Calculated properties

| Compound | Space group | Case | Theory | Remark | Result |
|---|---|---|---|---|---|
| MoO2 | - | thin film exposing the (111) face, thickness of about 8 Å, with substitution of the outermost O by Se | DFT-PBEsol | - | electron work function 4.9 eV |
| Fr5HF4 (110) surface | I4/m, tetragonal | 13.7 Å slab | DFT-HSE06 | - | surface energy 0.2 J m⁻² |
| MoWO4F4 | C2/m, monoclinic | - | SG4 | - | calculated energy band gap 2.7 eV |
| YbPd4Pt | Cmmm | - | LAK | doubtful: it includes the strain energy of another functional's geometry | ΔE_f -0.5 eV/atom |
| Nb2Pt | I4/mcm, tetragonal | - | MACE-MPA-0 (machine-learned potential) | - | lowest optical-branch frequency at the BZ center (negative for an imaginary mode) 78.96 cm-1 |
| MgNiIn | Pnma | - | DFT-PBEsol | - | ΔE_f -0.2 eV/atom |
| Zr2TiSi2 | P4/mbm, tetragonal | - | DFT-PBEsol | - | ΔE_f -0.9 eV/atom |
| MoPAs (010) surface | Cmc2_1, orthorhombic | 17.2 Å slab | DFT-PBEsol | - | surface energy 1.2 J m⁻² |